Relaxed structures from a DFT study of the reaction NH3 → NH2* + H* (dissociative adsorption) on bare Ta(110)

They can include metastable forms and reference structures, such as a clean host or a free molecule. Learned potentials proposed many of the starting structures, and made any amorphous part.

A slab (H3NTa64), relaxed in r2SCAN+rVV10 with the first 32 atoms held:
68
Lattice="11.4097 0 0 -3.8032 10.7572 0 0 0 22.5" pbc="T T F"
Ta 0.951 1.345 6
Ta 3.803 1.345 6
Ta 6.656 1.345 6
Ta 9.508 1.345 6
Ta 0 4.034 6
Ta 2.852 4.034 6
Ta 5.705 4.034 6
Ta 8.557 4.034 6
Ta -0.951 6.723 6
Ta 1.902 6.723 6
Ta 4.754 6.723 6
Ta 7.606 6.723 6
Ta -1.902 9.412 6
Ta 0.951 9.412 6
Ta 3.803 9.412 6
Ta 6.656 9.412 6
Ta 0 0 8.329
Ta 2.852 0 8.329
Ta 5.705 0 8.329
Ta 8.557 0 8.329
Ta -0.951 2.689 8.329
Ta 1.902 2.689 8.329
Ta 4.754 2.689 8.329
Ta 7.606 2.689 8.329
Ta -1.902 5.379 8.329
Ta 0.951 5.379 8.329
Ta 3.803 5.379 8.329
Ta 6.656 5.379 8.329
Ta -2.852 8.068 8.329
Ta 0 8.068 8.329
Ta 2.852 8.068 8.329
Ta 5.705 8.068 8.329
Ta 0.952 1.346 10.641
Ta 3.801 1.342 10.642
Ta 9.509 1.344 10.649
Ta -0.001 4.03 10.642
Ta 5.698 4.038 10.649
Ta 1.909 6.718 10.649
Ta 7.608 6.726 10.643
Ta -1.902 9.413 10.649
Ta 3.806 9.415 10.642
Ta 6.655 9.41 10.642
Ta 6.65 1.351 10.654
Ta 2.855 4.036 10.665
Ta 8.55 4.037 10.654
Ta -0.943 6.72 10.653
Ta 4.753 6.72 10.664
Ta 0.957 9.406 10.654
Ta 0 0 12.878
Ta 2.852 0.002 12.893
Ta -0.948 2.687 12.894
Ta 1.909 2.698 12.865
Ta 4.753 2.684 12.866
Ta 7.628 2.673 12.894
Ta -1.899 5.378 12.892
Ta 0.949 5.377 12.866
Ta 6.66 5.378 12.866
Ta -2.853 8.069 12.893
Ta -0.023 8.082 12.895
Ta 2.851 8.071 12.867
Ta 5.698 8.056 12.866
Ta 1.901 10.755 12.892
Ta 4.755 10.754 12.895
Ta 3.805 5.378 13.163
N 3.798 5.381 15.45
H 4.579 4.827 15.795
H 2.942 4.975 15.818
H 3.895 6.322 15.82

A slab (H3NTa64), relaxed in r2SCAN+rVV10 with the first 32 atoms held:
68
Lattice="11.4097 0 0 -3.8032 10.7572 0 0 0 22.5" pbc="T T F"
Ta 0.951 1.345 6
Ta 3.803 1.345 6
Ta 6.656 1.345 6
Ta 9.508 1.345 6
Ta 0 4.034 6
Ta 2.852 4.034 6
Ta 5.705 4.034 6
Ta 8.557 4.034 6
Ta -0.951 6.723 6
Ta 1.902 6.723 6
Ta 4.754 6.723 6
Ta 7.606 6.723 6
Ta -1.902 9.412 6
Ta 0.951 9.412 6
Ta 3.803 9.412 6
Ta 6.656 9.412 6
Ta 0 0 8.329
Ta 2.852 0 8.329
Ta 5.705 0 8.329
Ta 8.557 0 8.329
Ta -0.951 2.689 8.329
Ta 1.902 2.689 8.329
Ta 4.754 2.689 8.329
Ta 7.606 2.689 8.329
Ta -1.902 5.379 8.329
Ta 0.951 5.379 8.329
Ta 3.803 5.379 8.329
Ta 6.656 5.379 8.329
Ta -2.852 8.068 8.329
Ta 0 8.068 8.329
Ta 2.852 8.068 8.329
Ta 5.705 8.068 8.329
Ta 0.95 1.345 10.648
Ta 6.658 1.346 10.642
Ta 9.507 1.343 10.642
Ta 0.001 4.035 10.642
Ta 2.85 4.032 10.642
Ta 8.559 4.033 10.649
Ta -0.951 6.72 10.642
Ta 4.748 6.728 10.649
Ta 0.958 9.407 10.649
Ta 6.657 9.415 10.642
Ta 3.809 1.338 10.653
Ta 5.7 4.04 10.654
Ta 1.905 6.726 10.664
Ta 7.599 6.726 10.654
Ta -1.893 9.409 10.654
Ta 3.802 9.409 10.664
Ta 0 0.001 12.891
Ta 2.831 0.015 12.895
Ta 5.703 0.002 12.866
Ta -0.951 2.689 12.879
Ta 1.9 2.69 12.891
Ta 4.755 2.688 12.892
Ta 7.609 2.687 12.893
Ta -1.898 5.377 12.893
Ta 0.959 5.389 12.865
Ta 3.804 5.375 12.866
Ta 6.677 5.362 12.895
Ta -2.85 8.067 12.892
Ta -0.002 8.067 12.867
Ta 5.711 8.07 12.864
Ta 4.745 10.746 12.866
Ta 2.855 8.069 13.163
N 2.849 8.072 15.45
H 2.01 7.633 15.818
H 3.652 7.552 15.795
H 2.907 9.017 15.819

A slab (H3NTa64), relaxed in r2SCAN+rVV10 with the first 32 atoms held:
68
Lattice="11.4097 0 0 -3.8032 10.7572 0 0 0 22.5" pbc="T T F"
Ta 0.951 1.345 6
Ta 3.803 1.345 6
Ta 6.656 1.345 6
Ta 9.508 1.345 6
Ta 0 4.034 6
Ta 2.852 4.034 6
Ta 5.705 4.034 6
Ta 8.557 4.034 6
Ta -0.951 6.723 6
Ta 1.902 6.723 6
Ta 4.754 6.723 6
Ta 7.606 6.723 6
Ta -1.902 9.412 6
Ta 0.951 9.412 6
Ta 3.803 9.412 6
Ta 6.656 9.412 6
Ta 0 0 8.329
Ta 2.852 0 8.329
Ta 5.705 0 8.329
Ta 8.557 0 8.329
Ta -0.951 2.689 8.329
Ta 1.902 2.689 8.329
Ta 4.754 2.689 8.329
Ta 7.606 2.689 8.329
Ta -1.902 5.379 8.329
Ta 0.951 5.379 8.329
Ta 3.803 5.379 8.329
Ta 6.656 5.379 8.329
Ta -2.852 8.068 8.329
Ta 0 8.068 8.329
Ta 2.852 8.068 8.329
Ta 5.705 8.068 8.329
Ta 3.81 1.343 10.647
Ta 6.664 1.341 10.633
Ta 9.504 1.347 10.639
Ta 0.945 1.354 10.646
Ta -0.003 4.042 10.636
Ta 5.714 4.022 10.65
Ta 8.56 4.035 10.648
Ta -0.954 6.717 10.633
Ta 4.766 6.716 10.647
Ta 7.608 6.719 10.648
Ta -1.908 9.415 10.649
Ta 3.816 9.408 10.639
Ta 6.656 9.411 10.645
Ta 2.861 4.033 10.654
Ta 1.904 6.724 10.659
Ta 0.953 9.408 10.693
Ta 2.8 0.059 12.848
Ta 5.768 0.003 12.933
Ta 11.386 0.02 12.885
Ta 4.771 2.638 12.903
Ta -0.951 2.706 12.873
Ta 1.886 2.702 12.887
Ta 7.602 2.668 12.882
Ta -1.882 5.403 12.881
Ta 0.981 5.387 12.906
Ta 3.856 5.372 12.883
Ta 6.694 5.35 12.896
Ta 5.725 8.041 12.893
Ta 2.871 8.065 12.932
Ta 8.531 8.08 12.89
Ta 4.772 10.733 12.873
Ta -0.059 8.044 12.956
H 2.471 6.335 13.972
N 1.319 8.942 14.42
H 0.96 9.824 14.834
H 1.636 8.434 15.248

A slab (H3NTa64), relaxed in r2SCAN+rVV10 with the first 32 atoms held:
68
Lattice="11.4097 0 0 -3.8032 10.7572 0 0 0 22.5" pbc="T T F"
Ta 0.951 1.345 6
Ta 3.803 1.345 6
Ta 6.656 1.345 6
Ta 9.508 1.345 6
Ta 0 4.034 6
Ta 2.852 4.034 6
Ta 5.705 4.034 6
Ta 8.557 4.034 6
Ta -0.951 6.723 6
Ta 1.902 6.723 6
Ta 4.754 6.723 6
Ta 7.606 6.723 6
Ta -1.902 9.412 6
Ta 0.951 9.412 6
Ta 3.803 9.412 6
Ta 6.656 9.412 6
Ta 0 0 8.329
Ta 2.852 0 8.329
Ta 5.705 0 8.329
Ta 8.557 0 8.329
Ta -0.951 2.689 8.329
Ta 1.902 2.689 8.329
Ta 4.754 2.689 8.329
Ta 7.606 2.689 8.329
Ta -1.902 5.379 8.329
Ta 0.951 5.379 8.329
Ta 3.803 5.379 8.329
Ta 6.656 5.379 8.329
Ta -2.852 8.068 8.329
Ta 0 8.068 8.329
Ta 2.852 8.068 8.329
Ta 5.705 8.068 8.329
Ta 6.654 1.349 10.642
Ta 9.502 1.338 10.642
Ta 0.939 1.353 10.641
Ta -0.007 4.039 10.646
Ta 2.848 4.042 10.638
Ta 5.713 4.027 10.643
Ta 8.563 4.028 10.649
Ta -0.944 6.725 10.646
Ta 1.91 6.724 10.644
Ta 4.77 6.704 10.645
Ta 7.621 6.711 10.645
Ta 6.665 9.4 10.646
Ta 3.797 1.35 10.654
Ta -1.901 9.409 10.657
Ta 0.948 9.412 10.654
Ta 3.809 9.412 10.684
Ta 2.786 0.041 12.887
Ta 5.61 0.038 12.864
Ta 1.886 2.734 12.881
Ta 4.735 2.711 12.89
Ta 7.584 2.668 12.889
Ta 10.423 2.68 12.876
Ta 3.833 5.339 12.887
Ta -1.876 5.383 12.887
Ta 0.96 5.396 12.875
Ta 6.697 5.355 12.899
Ta -2.828 8.043 12.897
Ta 2.917 8.034 12.941
Ta 5.779 7.986 12.883
Ta 0.039 8.096 12.926
Ta 7.6 10.75 12.858
Ta 4.779 10.754 12.98
H 1.522 9.066 13.954
N 4.339 9.137 14.419
H 5.113 8.815 15.021
H 3.608 9.333 15.102

A slab (H3NTa64), relaxed in r2SCAN+rVV10 with the first 32 atoms held:
68
Lattice="11.4097 0 0 -3.8032 10.7572 0 0 0 22.5" pbc="T T F"
Ta 0.951 1.345 6
Ta 3.803 1.345 6
Ta 6.656 1.345 6
Ta 9.508 1.345 6
Ta 0 4.034 6
Ta 2.852 4.034 6
Ta 5.705 4.034 6
Ta 8.557 4.034 6
Ta -0.951 6.723 6
Ta 1.902 6.723 6
Ta 4.754 6.723 6
Ta 7.606 6.723 6
Ta -1.902 9.412 6
Ta 0.951 9.412 6
Ta 3.803 9.412 6
Ta 6.656 9.412 6
Ta 0 0 8.329
Ta 2.852 0 8.329
Ta 5.705 0 8.329
Ta 8.557 0 8.329
Ta -0.951 2.689 8.329
Ta 1.902 2.689 8.329
Ta 4.754 2.689 8.329
Ta 7.606 2.689 8.329
Ta -1.902 5.379 8.329
Ta 0.951 5.379 8.329
Ta 3.803 5.379 8.329
Ta 6.656 5.379 8.329
Ta -2.852 8.068 8.329
Ta 0 8.068 8.329
Ta 2.852 8.068 8.329
Ta 5.705 8.068 8.329
Ta 0.943 1.349 10.632
Ta 3.798 1.344 10.648
Ta 6.664 1.337 10.645
Ta 9.514 1.34 10.639
Ta -0.007 4.041 10.643
Ta 5.71 4.031 10.65
Ta 8.562 4.036 10.649
Ta -0.962 6.732 10.645
Ta 4.757 6.725 10.637
Ta 7.603 6.722 10.649
Ta -1.914 9.421 10.648
Ta 3.805 9.406 10.633
Ta 6.656 9.414 10.648
Ta 2.847 4.03 10.692
Ta 1.898 6.732 10.657
Ta 0.94 9.419 10.651
Ta 0.006 0.024 12.884
Ta 2.843 0.022 12.894
Ta 4.815 2.639 12.852
Ta 7.63 2.673 12.883
Ta 10.45 2.709 12.863
Ta -1.907 5.407 12.885
Ta 0.966 5.415 12.932
Ta 3.85 5.394 12.914
Ta 6.653 5.366 12.898
Ta 5.686 8.04 12.879
Ta -0.052 8.08 12.884
Ta 2.821 8.078 12.915
Ta 8.513 8.087 12.896
Ta 1.922 10.744 12.888
Ta 4.749 10.729 12.872
Ta 1.844 2.672 12.974
H 1.341 7.133 13.976
N 2.311 4.268 14.426
H 3.271 4.217 14.823
H 1.739 4.392 15.264

A slab (H3NTa64), relaxed in r2SCAN+rVV10 with the first 32 atoms held:
68
Lattice="11.4097 0 0 -3.8032 10.7572 0 0 0 22.5" pbc="T T F"
Ta 0.951 1.345 6
Ta 3.803 1.345 6
Ta 6.656 1.345 6
Ta 9.508 1.345 6
Ta 0 4.034 6
Ta 2.852 4.034 6
Ta 5.705 4.034 6
Ta 8.557 4.034 6
Ta -0.951 6.723 6
Ta 1.902 6.723 6
Ta 4.754 6.723 6
Ta 7.606 6.723 6
Ta -1.902 9.412 6
Ta 0.951 9.412 6
Ta 3.803 9.412 6
Ta 6.656 9.412 6
Ta 0 0 8.329
Ta 2.852 0 8.329
Ta 5.705 0 8.329
Ta 8.557 0 8.329
Ta -0.951 2.689 8.329
Ta 1.902 2.689 8.329
Ta 4.754 2.689 8.329
Ta 7.606 2.689 8.329
Ta -1.902 5.379 8.329
Ta 0.951 5.379 8.329
Ta 3.803 5.379 8.329
Ta 6.656 5.379 8.329
Ta -2.852 8.068 8.329
Ta 0 8.068 8.329
Ta 2.852 8.068 8.329
Ta 5.705 8.068 8.329
Ta 3.81 1.343 10.648
Ta 6.663 1.341 10.635
Ta 9.504 1.346 10.639
Ta 0.945 1.354 10.645
Ta -0.003 4.042 10.636
Ta 5.714 4.023 10.65
Ta 8.56 4.036 10.65
Ta -0.954 6.718 10.634
Ta 4.766 6.716 10.647
Ta 7.608 6.719 10.648
Ta -1.909 9.415 10.65
Ta 3.816 9.408 10.64
Ta 6.656 9.411 10.646
Ta 2.861 4.033 10.653
Ta 1.904 6.724 10.66
Ta 0.952 9.407 10.693
Ta 2.8 0.06 12.85
Ta 5.764 0.004 12.931
Ta 11.385 0.021 12.884
Ta 4.771 2.639 12.905
Ta -0.953 2.706 12.873
Ta 1.885 2.703 12.885
Ta 7.601 2.669 12.883
Ta 6.694 5.35 12.896
Ta -1.882 5.404 12.882
Ta 0.98 5.388 12.907
Ta 3.853 5.373 12.882
Ta 5.725 8.042 12.891
Ta 2.872 8.066 12.933
Ta 8.53 8.08 12.892
Ta 4.773 10.734 12.874
Ta -0.062 8.047 12.956
H 2.469 6.334 13.973
N 1.325 8.931 14.423
H 0.972 9.81 14.846
H 1.643 8.413 15.244
